Compound  Symmetry  System  Method  Remark  Result
Ga₃AlN₂P₂  Cm  -  PET-OMAD-S (machine-learned potential)  -  formation enthalpy -0.43 eV/atom
Sc3AlN4  C2/m  +1.5% biaxial strain in the (001) plane, other dimensions held  vdW-DF2  -  strain energy per atom 6.883 meV/atom; average in-plane stress (tensile positive) 6.552 GPa
Ti₂PtAu  P4/mmm  constrained to the Ti₂PtPd lattice  r²SCAN  doubtful  Drude ħω_p (rms average over x, y and z) 5.587 eV; basal-plane Drude plasma energy ħω_p 5.349 eV; Drude plasma frequency for light polarized along c 6.035 eV; ⟨ρλ⟩ (orientational average) 8.119 10⁻¹⁶ Ω m²; in-plane ρ_0 × λ (⊥ c) 8.411 10⁻¹⁶ Ω m²; ρ_0λ along c 7.593 10⁻¹⁶ Ω m²
Cu₂HgO₄  I4₁/amd  -  PBEsol  doubtful  mean electronic dielectric constant ε_∞ 10.36; Tr(κ_L)/3 at 300 K 5.785 W/m-K; lattice thermal conductivity perpendicular to the c axis at 300 K 8.538 W/m-K; κ_ph ∥ c at 300 K 0.279 W/m-K; mean phonon thermal conductivity κ_ph at 300 K, excluding phonon-isotope scattering 5.898 W/m-K; directionally averaged long-wavelength refractive index 3.219
LiYS₂  R3̄m  -  HSE06  -  calculated smallest valence-to-conduction band gap at the same k-point 3.969 eV
strontium orthosilicate (Sr₂SiO₄)  Fddd  -  HSE06  -  bulk modulus B_0 90 GPa
thallium niobate (TlNbO₃)  R3m  -  r²SCAN  -  calculated energy band gap 1.77 eV
Pt₃Ir₃GeSi₂  P6̄2m  -  HSE03+SOC  -  average DOS within approximately ±0.2 eV of the Fermi level 0.547 states/eV per atom
Cs2H2FCl3  Fmm2  -2.4% uniaxial strain along [100]  r²SCAN  -  softest optical mode frequency at q = 0 (negative if unstable) 24.32 cm^-1; mean electronic dielectric constant ε_∞ 2.314; directionally averaged long-wavelength refractive index 1.521
Pd₂B  I4/mcm  -  LDA  -  average DOS within approximately ±0.4 eV of the Fermi level 0.381 states/eV per atom
In₇P₂As₃Sb₂  R3m  -  r²SCAN  -  lattice constant a 4.369 angstrom; unit-cell edge length c 75.08 angstrom; crystallographic density D_x 5.355 g/cm³; mean nearest-neighbour distance 2.636 angstrom; minimum first-shell distance around P 2.566 angstrom; maximum distance from P to its first-shell neighbors 2.634 angstrom
La₂Br₄ICl  Amm2  -  r²SCAN  -  shear modulus (VRH average) 9.41 GPa; modulus of elasticity (Hill average) 23.46 GPa; Γ-point frequency of the computational cell's topmost phonon branch 213.8 cm^-1; mixing enthalpy with respect to Cmcm LaBr₂I and Cmcm LaBr₂Cl 7.000 meV/atom; ν_VRH 0.247; isotropic aggregate V_P 2.444 km/s